First-principles data

Compound & Symmetry & Method & Result \\
\hline
AgNaPuSe$_{3}$ & Cmcm & r2SCAN+rVV10 & magnetic moment per atom 0.00 μB/atom \\
CuLiMnO$_{4}$ & Imma & r2SCAN+U & effective density of states at the valence band edge at room temperature 4.2e+19 cm^-3; separation of the two highest valence bands in the VBM spin channel 0.21 eV; energy separation between the spin-up and spin-down valence-band maxima 0.68 eV \\
C9H6BrNO & P21/c & r2SCAN+rVV10 & 2p-projected electron count per N site in the occupied bands 3.3; band center ε_2p − E$_{VBM}$ of occupied N states -3.52 eV; 4p-projected electron count per Br site in the occupied bands 5.0; band center ε_4p − E$_{VBM}$ of occupied Br states -2.28 eV \\
Cu3ZnFe4O12 & Im-3 & HSE & calculated band-gap energy 0.00 eV \\
K$_{2}$O$_{2}$SSi & P$\bar{1}$ & r²SCAN & CBM effective mass 0.44 m₀ \\
Cl$_{8}$H$_{2}$IrTl & P$\bar{1}$ & r2SCAN+rVV10 & ⟨V$_{Bader}$⟩(Tl) 19.0 Å^3; ⟨V$_{Bader}$⟩(Ir) 14.5 Å^3; ⟨V$_{Bader}$⟩(H) 2.6 Å^3; ⟨V$_{Bader}$⟩(Cl) 28.9 Å^3 \\
Cs$_{5}$GeP$_{3}$ & Pnma & r2SCAN+rVV10 & Ge-site V$_{zz}$ 14.9 ×10²¹ V/m²; Ge-site field-gradient asymmetry parameter 0.07; Ge quadrupolar coupling magnitude 70.5 MHz; highest nuclear quadrupole resonance frequency of germanium 11.8 MHz \\
PSe$_{3}$Sn$_{4}$ & I4/mmm & r2SCAN+rVV10 & DOS at E$_{F}$ with SOC 0.36 per eV per atom \\
CoIr2Ga4 & R-3m & r²SCAN & ε$_{2}$^inter(3 eV) 9.3; ε$_{2}$^inter(5 eV) 6.6 \\
KCe2Ag3S6 & C2/m & r2SCAN+rVV10 & convex hull distance ΔE$_{hull}$ 89 meV atom⁻¹; atomization energy per atom 4.35 eV atom⁻¹; ρ 4.95 g/cm³ \\
As$_{4}$Ca$_{2}$IrRh$_{3}$ & P$\bar{4}$m2 & r²SCAN & heat of formation -0.79 eV atom⁻¹ \\
As$_{4}$Ba$_{2}$Ni$_{3}$ & Fmmm & r²SCAN & modulus of rigidity 17.0 GPa; Young's modulus 45.0 GPa; Poisson ratio 0.33; ρ 6.07 g/cm³; modulus of hydrostatic compression 40.0 GPa; universal anisotropy factor A$_{U}$ 3.3 \\
Au$_{5}$Sc & C2/m & r²SCAN & Sc-site V$_{zz}$ -1.20 ×10²¹ V/m²; Sc-site field-gradient asymmetry parameter 0.95; Sc quadrupolar coupling magnitude 6.41 MHz; highest nuclear quadrupole resonance frequency of scandium 1.24 MHz \\
Sr2PtZn & P21/m & r²SCAN & reflectance trough wavelength 670 nm; reflectance at the dip minimum 46 % \\
Ba2MgPt2In3 & Cm & r²SCAN & optical absorption per unit volume of a small spherical particle in water between 400 and 700 nm 19 μm²/μm³; optical absorption per unit volume of a small spherical particle in water between 700 and 1350 nm 6.8 μm²/μm³ \\
Ti3Fe4Zn & P4/mmm & r²SCAN & d ln M/d ln V 1.75; modulus of hydrostatic compression 123 GPa \\
LaNi$_{6}$Sn$_{6}$ & Immm & r²SCAN & distance between the nearest nickel and tin atoms 2.64 Å; nearest-neighbour spacing d(Sn–Sn) 2.77 Å; distance between the nearest lanthanum and tin atoms 2.95 Å \\
NiThF6 & Fm-3m & r2SCAN+U & 3d-projected electron count per Ni site in the occupied bands 8.1; band center ε_3d − E$_{VBM}$ of occupied Ni states -1.23 eV; 6d-projected electron count per Th site in the occupied bands 1.1; band center ε_6d − E$_{VBM}$ of occupied Th states -3.25 eV; 5f-projected electron count per Th site in the occupied bands 0.6; band center ε_5f − E$_{VBM}$ of occupied Th states -2.60 eV \\
NaBa2YTe4 & P2/m & r2SCAN+rVV10 & calculated lowest direct bandgap including spin-orbit interaction 0.88 eV \\
AsCdO$_{4}$Rb & P2$_{1}$/m & r²SCAN & conduction-band density-of-states effective mass 0.43 m₀; conduction band effective density of states N$_{c}$ at room temperature 7.2e+18 cm^-3; energy difference between the first and second conduction bands 2.78 eV; m$_{h}$* 11 m₀; m*$_{DOS}$,h 13 m₀; effective density of states at the valence band edge at room temperature 1.2e+21 cm^-3 \\
Ra$_{2}$Se$_{3}$Sr & P$\bar{3}$m1 & r2SCAN+rVV10 & distance between the nearest strontium and selenium atoms 3.19 Å; distance between the nearest radium and selenium atoms 3.37 Å \\
MnRh & Cmmm & r²SCAN & avg. Bader charge (Mn) 0.72 e; avg. Bader charge (Rh) -0.72 e \\
AmBr$_{6}$Cs$_{2}$Cu & Fm$\bar{3}$m & r2SCAN+rVV10 & saturation magnetic polarisation J$_{s}$ 0.21 T; spin polarization of the density of states at the Fermi level 100 % \\
AgPd$_{2}$W & P4/mmm & r²SCAN & heat of formation -0.02 eV atom⁻¹ \\